{"formula": "surface reaction CH3NH(a) → CH3(a) + NH(a) on Si-terminated MnP-structured RhSi(011) (axes b < a < c)", "xc": "r²SCAN+rVV10//rev-vdW-DF2", "remark": "not checked against measurements", "surface reaction energy ΔE, each adsorbate in its own cell [eV]": 0.47}
{"formula": "gas-phase dissociative ionization e⁻ + Ir(dmae)2 → Ir(dmae) + dmae⁺ (rearranged) + 2 e⁻", "case": "dmae: 2-dimethylaminoethoxo", "xc": "r²SCAN-D4//ωB97X-D3(BJ)", "remark": "not checked against measurements", "thermochemical reaction threshold ΔE(0 K) [eV]": 10.81}